With PBEsol ΔSCF on HSE06 geometries, we obtain for an O atom (bonded to 2 Si at 1.64 to 1.75 Å with an angle of 106°; 3.0 Å from the defect's centre; 2.1 Å into the amorphous SiO2 from the interface) at interstitial H (charge -1; 1.2 Å into the amorphous SiO2 from the interface) in a stack of SiO2/4H-SiC(1-100) (remark: atoms' shifts narrowly missed their lab check; one small model of the interface; its carriers may lie in a trap of the stack's own; atoms move off their sites; the H stays a proton, with its electrons on the stack's own atoms) a core-level O 1s binding-energy shift (relative to the mean line inside the amorphous SiO2 without the defect) of -2.35 eV, an initial-state part of the O 1s shift (relative to the mean line inside the amorphous SiO2 without the defect) of -1.67 eV and a final-state (screening) part of the O 1s shift (relative to the mean line inside the amorphous SiO2 without the defect) of -0.68 eV.
With r2SCAN meta-GGA, we obtain for wz-CdSe (P6_3mc) with 1.39% I substitution on the Se sublattice, 2.4×10²⁰ cm⁻³ (periodic array of neutral dopants, at the undoped r2SCAN+rVV10 lattice, no spin-orbit coupling) (remark: not checked against measurements) a number of free electrons per dopant of 1.
With optB88-vdW//rev-vdW-DF2, we obtain for cleavage of CH3CH2I* into C2H5* and I* on Ru(0001) with 4.9 C2H5 per nm² preadsorbed (1.02 nm² cell) (remark: the same calculation in rev-vdW-DF2 missed its lab check on clean surfaces' barriers; the layer has a lower arrangement that the search missed; the program warned about an electronic state; the search may have missed a lower arrangement of the layer; any barrier to entering the layer is left out) an energy of the transition state relative to the gas-phase reactant of -0.53 eV.
Calculations on the F_O–V_Ge center in hexagonal germania (charge 0, spin 1/2, about C1 symmetry, nucleus: F with 1 Ge at 1.71 Å, part of the defect, 2.91 Å from the atom with the most spin) with DD-PBE0 on HSE06 geometries yield an isotropic ¹⁹F hyperfine coupling a of -1.04 MHz, an axial ¹⁹F hyperfine coupling b (A∥ = a + 2b) of 2.89 MHz and a net spin on the atom (in its Voronoi cell) of 0.000 electrons.
Calculations on substitutional Zn on an Hf site near the amorphous HfO2/amorphous InGa3Zn2O8 interface (5.6 Å into the amorphous HfO2 from interface 2, at a site bonded to 7 O) with HISS (remark: one site in one model; a metastable level in HSE06; includes a wider rearrangement of the stack; involves a charge at which the stack's own anions bond to each other; not converged with the cell's size; the same calculation in HSE06 missed its lab check) yield a transition level above valence band of amorphous InGa3Zn2O8 (0/-1) of 2.20 eV.
With HISS, we obtain for Ru_i in zinc-blende gallium arsenide (F-43m) (net spin 0 μB at charge +2 and 1 μB at charge +1) (remark: such values missed their lab check) a relaxation energy (charge +2, from the geometry of charge +1) of 0.22 eV, a Huang Rhys factor (charge +2, from the geometry of charge +1) of 15, an effective phonon energy (charge +2, along the +2/+1 configuration coordinate) of 14 meV, a relaxation energy (charge +1, from the geometry of charge +2) of 0.20 eV, a Huang Rhys factor (charge +1, from the geometry of charge +2) of 14 and an effective phonon energy (charge +1, along the +2/+1 configuration coordinate) of 14 meV.
With HSE06-D3(BJ)//r2SCAN+rVV10, we obtain for the ligand transfer F* + CCl4 → Cl* + CFCl3, which hands Cl to a top Zr atom (originally bonded to 5 F and 3 O) on surface-fluorinated monoclinic ZrO2(-111) (F coverage: 18.0 atoms/nm²) (1.33 nm² cell) (remark: not checked against measurements; other bonds change too; the product has a lower form; the starting site has a lower form; the surface is metastable, as it has a lower form) a reaction energy (from the separated reactants to the separated products) of 0.86 eV and a desorption energy of the gaseous product of 0.51 eV.
Calculations on substitutional N on an O site near the amorphous Al2O3/amorphous InGaZnO4 interface (1.8 Å into the amorphous InGaZnO4 from interface 2, at a site bonded to 2 In + 2 Zn) with r2SCAN meta-GGA (remark: one site in one model; a metastable level in HSE06; the glass itself may hold the carrier; includes a wider rearrangement of the stack; not converged with the cell's size; the same calculation in HSE06 missed its lab check) yield a transition level above valence band of amorphous InGaZnO4 (+2/+1) of 0.66 eV.
Calculations on the reaction HCOOH* → CHOH* + O* on Ir(211) precovered with 1.6 hfac per nm² (1.82 nm² cell, hfac: hexafluoroacetylacetonate) with RPBE//rev-vdW-DF2 (remark: not checked against measurements) yield a reaction energy (each species adsorbed separately) of -0.20 eV.
With optB88-vdW//rev-vdW-DF2, we obtain for CH3 adsorbed on Br-precovered (7.2 nm⁻²) Al-terminated Al3Ta(110) (1.4 nm² cell) (remark: the same calculation in rev-vdW-DF2 missed its lab check on clean surfaces; the surface itself rearranges; the layer rearranges into a lower form than its reference; may include a further rebuilding of the surface) an adsorption energy (negative if bound) of -1.81 eV and a change in adsorption energy from the clean surface (positive if weaker) of 0.33 eV.
With rev-vdW-DF2, we obtain for an ordered monolayer of the carboxylic acid C7H6O2 (R-COOH → RCOO* + ½ H2, R = phenyl) on unmodified tantalum (110) (3.72 molecules per nm², 2 per cell) (remark: this kind of calculation missed its lab check; a carboxylate has bent over, and binds through its carbon too) a monolayer thickness (from the uncoated surface's top atom to the molecules', not counting H) of 5.7 Å.
Calculations on the removal of one surface atom as CF4(g) on initially bare 4H-SiC(11-20), after adsorbing 7.5 HF per nm² (1.07 nm² cell) with RPBE//r2SCAN+rVV10 (remark: not checked against measurements; an upper bound) yield a removal energy (at the easiest site found, with any ligands taken from the surface) of 11.92 eV.
Calculations on H interstitial near the interface between HfO2 and In-terminated InP(001) (1.3 Å into the InP from interface 2, the lower cation-terminated (001) face of InP against HfO2, bonded to 1 O at charge +1, bonded to 1 Hf + 1 In at charge -1) with HSE06 hybrid DFT (remark: one site in one model; its depth differs with its charge) yield a net spin moment (charge state -1) of 0.00 μB, a length of the H atom's shortest bond, to In (charge state -1) of 1.868 Å and an intrinsic atomic orbital (IAO) charge of the H atom (charge state -1) of -0.24 e.
Calculations on the band of the bend of CH bonded to two C (mixed with the C-C stretch of CH bonded to two C; the 2nd highest in wavenumber of 9 such; one mode per cell) at the reacting site after the step O-H* + SiPh(OMe)3 → O-SiPh(OMe)2* + MeOH on surface-hydroxylated α-Al2O3(0001) with bridge-bonded OH at an areal density of 15.3 nm⁻² (1.4 nm² cell) with r2SCAN+rVV10 (remark: not checked against measurements; the product may have lower forms) yield an infrared intensity (per cell, field normal to the surface) of 0.0 km/mol.
Calculations on the surface reaction CHCCHCHCHCCH* + O* ⟶ CHCCHCHCHCC* + OH* on the Rh(100) slab with r2SCAN+rVV10//rev-vdW-DF2 (remark: the same calculation in rev-vdW-DF2 missed its lab check) yield an activation barrier from the separately adsorbed reactants of 1.45 eV.
Calculations on an O atom (bonded to 2 In and 2 Ga; 2.44 Å from the defect) at interstitial H (charge -1; as H on metal; nearest metals Ga at 1.7 Å, Zn at 1.7 Å, Ga at 2.4 Å, In at 2.9 Å and In at 2.9 Å) in amorphous In-Ga-Zn-O (In:Ga:Zn = 3:2:1) with LAK on r2SCAN geometries (remark: such values missed their lab check; a learned potential made the glass; usually not the lowest form at this charge; the sign means little, as η is near 1) yield a quadrupole coupling C_Q of ¹⁷O of 2.03 MHz.
With DFT (PBEsol), we obtain for the band of the antisymmetric deformation of CH3 bonded to N (2 modes per cell) at the reacting site after the step (O)2Hf(NEtMe)2* + H2O → (O)2Hf(NEtMe)(OH)* + HNEtMe (earlier: Hf(NEtMe)4 binds at O-H and loses NEtMe as HNEtMe, then the grafted group loses NEtMe as HNEtMe to another O-H) on amorphous SiO2 with 4.1 OH/nm² (1.5 nm² cell) (remark: not checked against measurements; one small patch, and a learned potential made the glass; the product may have lower forms) an infrared intensity (per cell, field normal to the surface) of 4.1 km/mol.
With rev-vdW-DF2, we obtain for the reaction TiCpCl2* → TiCpCl* + Cl* on Si-terminated TiSi(210) (axes b < c < a) a Ti-Cl distance in the transition state (breaking bond) of 3.73 Å, a magnitude of the transition state's imaginary frequency (rigid slab) of 32 cm-1, a net Bader charge on the adsorbate in the transition state of -0.50 e and a zero-point correction to the forward barrier of -0.02 eV.
Calculations on the band of the antisymmetric Ru-C stretch of C bonded to O and Ru (mixed with the skeletal bend at C bonded to three C and Ru; 2 modes per cell) at the reacting site after the step Ru(dmbd)(CO)3 → Ru(dmbd)(CO)2* + CO* (dmbd = 2,3-dimethylbutadiene) on Al(111) (clean) (1.1 nm² cell) with r2SCAN+rVV10 (remark: not checked against measurements; the product may have lower forms) yield an infrared intensity (per cell, field normal to the surface) of 5.4 km/mol.
With r2SCAN+rVV10 on rescaled r2SCAN geometries, we obtain for I trapped at a vacancy of Ti in TiC (Fm-3m) (remark: not checked against measurements; the small cell strains the interstitial, raising its energy; the lone vacancy reconstructs, with host C displaced off the lattice sites) a log10 of the vacancies per host atom needed to trap half of the I (100 °C) of -83.3, a log10 of the vacancies per host atom needed to trap half of the I (400 °C) of -45.6 and a log10 of the vacancies per host atom needed to trap half of the I (800 °C) of -28.1.
Calculations on an O atom (bonded to 1 In and 3 Zn; 3.00 Å from the defect) at an O vacancy holding one H (charge -1; as H on metal; the missing O was bonded to 2 In and 2 Zn; nearest metals In at 2.0 Å, Zn at 2.0 Å, In at 2.1 Å, Zn at 2.3 Å and Ga at 3.4 Å) in amorphous In-Ga-Zn-O (In:Ga:Zn = 2:1:2) with r2SCAN meta-GGA (remark: not checked against measurements; a learned potential made the glass; it may ionize in a larger cell; metals trap two of the electrons, and in HSE06 such forms are almost never as stable as charge +1; without the cell's charged background, about 0.2 eV higher per unit of positive charge; with the core hole its sign may differ) yield an initial-state O 1s binding-energy shift (relative to its element's mean in the defect-free film) of -0.12 eV and an initial-state O 1s binding-energy shift (relative to the same atom without the defect) of 0.01 eV.
With PBE0-D3(BJ)/SMD//B3LYP-D4, we obtain for the aqueous cleavage of the Ti-O bond of Ti(OH)3-OTi(OH)3 (a cluster model of TiO2) by F⁻ (1 further explicit water, etchant at 1 mol/L, a path on which the metal first binds the new group) (remark: this method missed its lab check; includes the metal's uptake of water; the metal may hold too few waters; with so few waters the separated reactants lie too high, so the etchant seems too reactive; forms with a further bridge, which can be much lower, were left out) a Gibbs energy of the reactant complex relative to the separated reactants (25 °C) of -36.6 kJ/mol, a Gibbs energy of the first transition state relative to the separated reactants (Ti-F forms, 25 °C) of -12.7 kJ/mol, a Gibbs energy of the intermediate relative to the separated reactants (with the bond whole and a new group other than water on the metal, 25 °C) of -55.3 kJ/mol, a Gibbs energy of the second transition state relative to the separated reactants (Ti-O breaks, 25 °C) of -8.8 kJ/mol and a Gibbs energy of the product complex relative to the separated reactants (25 °C) of -26.2 kJ/mol.
With HSE06 hybrid DFT, we obtain for Hg_Ga in zinc-blende gallium phosphide (F-43m) (net spin 1 μB at charge 0 and 0 μB at charge -1) (remark: depends on the cell's size; such values missed their lab check) a relaxation energy (charge 0, from the geometry of charge -1) of 0.06 eV, a Huang Rhys factor (charge 0, from the geometry of charge -1) of 3.0, an effective phonon energy (charge 0, along the 0/-1 configuration coordinate) of 14 meV, a relaxation energy (charge -1, from the geometry of charge 0) of 0.08 eV, a Huang Rhys factor (charge -1, from the geometry of charge 0) of 3.5 and an effective phonon energy (charge -1, along the 0/-1 configuration coordinate) of 18 meV.
With DD-RSH-CAM, we obtain for Ce_Ti in cubic STO (remark: this charge state isn't settled) a distance from the Ce atom to its nearest neighbour, O (charge +2) of 2.10 Å and a displacement of the Ce atom from the lattice site (charge +2) of 0.13 Å.